{"compound": "cubic Mg2Sc6O", "space_group": "Fm-3m", "system": "-1.5% equibiaxial strain in (110)", "method": "SCAN+rVV10", "theoretical energy gap [eV]": 0.00}
{"compound": "rhombohedral Ti5Al2C3", "space_group": "R-3m", "system": "uniaxially strained by -1% along [11-20]", "method": "HSE", "atomic volume [Å3/atom]": 12.9}
{"compound": "hexagonal SrAg3Al2", "space_group": "P6/mmm", "method": "r2SCAN+SOC", "density of states within about 0.2 eV of the Fermi energy [states/eV per atom]": 0.446}
{"compound": "tetragonal MgLa2Li3Al4", "space_group": "P-4m2", "system": "at the lattice parameters of MgLa2Zn3Al4", "method": "r2SCAN+SOC", "density of states within about 0.2 eV of the Fermi energy [states/eV per atom]": 0.810}
{"compound": "YGeTaO6", "space_group": "P42nm", "method": "r²SCAN", "electron effective mass [mₑ]": 1.22}
{"compound": "rhombohedral Co3CuAl3", "space_group": "R3m", "system": "uniaxially strained by +3% along [0001]", "method": "GGA-PBEsol", "remark": "doubtful", "density of states within about 0.2 eV of the Fermi energy [states/eV per atom]": 0.712, "spin polarization near the Fermi level [%]": -33.57, "largest on-site spin moment [μB]": 1.717, "energy relative to the unstrained structure [meV atom⁻¹]": 8.412, "stress along the uniaxial loading direction (positive for tension) [GPa]": 7.019}
{"compound": "La2NiSe4", "space_group": "Fmmm", "method": "GGA-PBEsol", "total magnetic moment per atom [μB/atom]": 0.00}
{"compound": "monoclinic ordered HfSSe0.5Te0.5", "space_group": "Cm", "system": "ordered, space group Cm, 50% unlike pairs", "method": "r2SCAN+rVV10", "theoretical density [g/cc]": 6.794, "average nearest-neighbor distance [angstrom]": 2.609, "lattice parameter a [angstrom]": 12.60, "lattice constant b [angstrom]": 7.279, "lattice constant c [angstrom]": 7.950, "β (conventional cell) [degrees]": 122.7}